{"compound": "the reaction Mo((CH3)3CN)2Cl2* + Al* → Mo((CH3)3CN)2Cl* + AlCl* on Mo(110) precovered with 14.3 Al per nm²", "system": "1.75 nm² cell", "method": "rev-vdW-DF2", "transition-state Mo–Cl bond length for the bond being broken [Å]": 2.89, "transition-state Cl–Al distance for the bond being formed [Å]": 2.36, "imaginary frequency of the transition state (magnitude, rigid slab) [cm^-1]": 81, "ZPE correction to the forward barrier [eV]": -0.03}
{"compound": "cleavage of hydrogen from surface-bound CH₂CHCHC, with CHCHCHC and H both staying adsorbed, on Ni₂Al₃(101̄1) terminated by aluminum", "method": "r2SCAN+rVV10//rev-vdW-DF2", "remark": "not checked against measurements", "ΔrE for separately adsorbed species [eV]": 0.01}
{"compound": "N substituting for O together with added H near the amorphous SiO₂/amorphous InGaZnO₄ interface (structural model 2)", "system": "at a depth of 1.5 Å in amorphous InGaZnO₄ from interface 1", "method": "HSE06", "remark": "one site in one model; includes a wider rearrangement of the stack; a lower state of another sort isn't counted; an unsure charge correction; the passivant doesn't stay bonded at the defect; a nearby site is lower; its depth differs with its charge; not checked against measurements", "energy required to remove the H atom to a free atom, with the Fermi level at the VBM of amorphous InGaZnO₄ [eV]": 5.04, "energy gain on capture of a free H atom (positive if bound), Fermi level at the centre of the a-InGaZnO₄ gap [eV]": 3.73}
{"compound": "amorphous In-Ga-Zn oxide (In:Ga:Zn = 2:1:2)", "system": "Zn atom (bonded to 4 O at 1.92 to 2.05 Å), defect-free, quenched sample 7", "method": "r2SCAN", "remark": "such values missed their lab check; a learned potential made the glass", "nuclear quadrupole coupling constant C_Q of ⁶⁷Zn [MHz]": 23.9, "asymmetry parameter η of the electric field gradient tensor": 0.28}
{"compound": "amorphous phase of In-Ga-Zn-O with 3:2:1 cation stoichiometry", "system": "O atom (neighbours Ga at 1.88 Å (which has 4 O), In at 2.09 Å (6 O), In at 2.28 Å (5 O)), defect-free quenched configuration #5, spectral broadening 1 eV, measured ZnO peak used as the energy calibration standard", "method": "r2SCAN with a full core hole", "remark": "such values missed their lab check; a learned potential made the glass", "O K-edge onset energy (σ = 0.25 Mb) [eV]": 531.62, "intensity-weighted mean energy of the O K-edge absorption (528–548 eV) [eV]": 538.06, "oxygen K-edge absorption peak energy (1st of 2 peaks) [eV]": 533.5, "O K-edge absorption peak energy (2nd of 2 peaks) [eV]": 536.8}
{"compound": "amorphous phase of In-Ga-Zn-O with 1:4:1 cation stoichiometry", "system": "O atom (neighbours Ga at 1.77 Å (which has 4 O), Zn at 1.89 Å (3 O), Zn at 1.97 Å (4 O); 2.94 Å from the defect) at an O vacancy (charge +2; the missing O was bonded to 3 Ga; nearest metals Ga at 2.3 Å, Ga at 2.3 Å, Ga at 2.9 Å, Zn at 3.0 Å and Ga at 3.0 Å)", "method": "LAK with a full core hole on r2SCAN geometries", "remark": "such values missed their lab check; a learned potential made the glass; includes a lasting rearrangement of the glass", "O K-edge absorption onset shift relative to the same atom without the defect [eV]": -0.24, "E_centroid(with defect) − E_centroid(without defect) for the same atom's O K-edge absorption [eV]": 0.22}
{"compound": "amorphous ternary oxide containing indium and gallium in a mole ratio of 1 to 5", "system": "O atom (bonded to 3 Ga; 2.68 Å from the defect) at interstitial H (charge -1; as a hydroxyl; nearest metals Ga at 2.4 Å, Ga at 2.5 Å, Ga at 2.5 Å, Ga at 2.7 Å and Ga at 2.8 Å)", "method": "HSE06 on r2SCAN geometries", "remark": "such values missed their lab check; a learned potential made the glass; metals trap two of the electrons, and in HSE06 such forms are almost never as stable as charge +1", "nuclear quadrupole coupling constant C_Q of ¹⁷O [MHz]": 6.71}
{"compound": "amorphous In-Ga oxide (In:Ga = 1:2)", "system": "O atom (bonded to 2 In and 1 Ga; 2.99 Å from the defect) at an O vacancy holding two H (charge 0; as two H on metals; the missing O was bonded to 2 In and 1 Ga; nearest metals Ga at 1.9 Å, Ga at 2.7 Å, In at 2.9 Å, Ga at 3.2 Å and In at 3.3 Å)", "method": "r2SCAN", "remark": "not checked against measurements; a learned potential made the glass; with the core hole its sign may differ", "initial-state contribution to the O 1s binding energy shift from the average over O atoms in the defect-free film [eV]": -0.15, "change in the atom's initial-state O 1s binding energy on introducing the defect [eV]": -0.03}
{"compound": "gas-phase addition Mo((CH3)3CN)2Cl2 + CH3OH → Mo((CH3)3CNH)((CH3)3CN)(CH3O)Cl2", "method": "ωB97X-D3(BJ)", "H–O distance in the product (broken bond) [Å]": 4.37, "residual H···O Mayer bond order in the product after cleavage of that bond": 0.00, "length of the newly formed Mo–O bond in the product [Å]": 1.86, "Mayer bond order (MBO) of the newly formed Mo–O bond in the product": 0.92, "length of the newly formed H–N bond in the product [Å]": 1.01, "Mayer bond order (MBO) of the newly formed H–N bond in the product": 0.94}
{"compound": "monoclinic (P21/c) Hf0.5Zr0.5O2 with Ti on 12.5% of the cation sites", "system": "clamped to the polar phase's (111) plane at +2% biaxial strain, in its own lowest orientation, one quasi-random Hf14Zr14Ti4O64 cell", "method": "LDA", "remark": "not checked against measurements", "average clamped static dielectric constant": 22.3, "out-of-plane static permittivity at fixed strain, long axis about 55° and twofold axis about 55° from the film normal, with the normal inside the obtuse monoclinic angle": 23.4, "⟨ε∞⟩": 5.60, "smallest principal component of the clamped static dielectric tensor": 17.6, "intermediate principal static dielectric constant (strain-clamped)": 24.5, "maximum principal static dielectric constant, strain-clamped": 24.6}
{"compound": "amorphous ternary oxide containing indium and gallium in a mole ratio of 3 to 1", "system": "O atom (bonded to 3 In and 1 Ga; to 2 In and 1 Ga without the defect; 2.56 Å from the defect) at an O vacancy holding two H (charge +2; as one H on metal and a hydroxyl; the missing O was bonded to 3 In and 1 Ga; nearest metals Ga at 2.0 Å, In at 2.1 Å, In at 2.2 Å, In at 2.4 Å and In at 3.6 Å)", "method": "HSE06 on r2SCAN geometries", "remark": "such values missed their lab check; a learned potential made the glass", "nuclear quadrupole coupling constant C_Q of ¹⁷O [MHz]": 3.10}
{"compound": "Zr(CH3NCH2)(N(CH3)2)3 adsorbed on Al-terminated D023-ZrAl3(110)", "method": "r2SCAN+rVV10//rev-vdW-DF2", "remark": "the same calculation in rev-vdW-DF2 missed its lab check", "E_form using solid Zr and CH₄, NH₃ and H₂ gases as references [eV]": 3.96}
{"compound": "reaction Cu(hfac)2(g) + 2 Al(C2H5)3(g) → CuAl2(s) + 3/2 CF3CHCHC(CF3)O(g) + 6 C2H4(g) + 5/2 CO(g) + H2(g) + 3 HF(g)", "system": "hfac: hexafluoroacetylacetonate", "method": "r2SCAN+rVV10//rev-vdW-DF2", "remark": "this method missed its lab check, putting depositions too far uphill", "reaction energy without zero-point or thermal corrections [eV]": 6.78, "Gibbs reaction energy at 200 °C, all gases at 1 bar each [eV]": -1.81, "Gibbs reaction energy at 300 °C, all gases at 1 bar each [eV]": -3.43, "Gibbs reaction energy at 400 °C, all gases at 1 bar each [eV]": -5.02}
{"compound": "Al₃Ti", "space_group": "I4/mmm", "system": "Cr_Al, most favorable crystallographically distinct site", "method": "optB86b-vdW on r2SCAN geometries", "Cr site moment, m(Cr) [μB]": 2.36}
{"compound": "beta-Ga₂O₃", "space_group": "C2/m", "system": "Be_Ga-Be_Ga complex, spin-1/2 complex with charge -1 and roughly Cs symmetry, on one Ga site with 4 bonds to O averaging 1.84 Å and another with 4 averaging 1.84 Å", "method": "r2SCAN on HSE06 geometries", "total spin-up minus spin-down population of the Be atoms [electrons]": -0.02, "total spin-up minus spin-down population of the Ga atoms [electrons]": -0.01, "total spin-up minus spin-down population of the O atoms [electrons]": 1.03}
{"compound": "bixbyite In₂O₃", "system": "Rh_In, charge +1, spin 1/2, on the In site with 6 O at a mean 2.18 Å, about Ci symmetry, nucleus: O with 1 Rh at 1.99 Å and 3 In at 2.22 to 2.29 Å, 1.99 Å from the atom with the most spin, mean of 2 alike", "method": "r2SCAN on HSE06 geometries", "¹⁷O NQCC [MHz]": -4.04, "Voronoi atomic spin population ρ [electrons]": 0.073}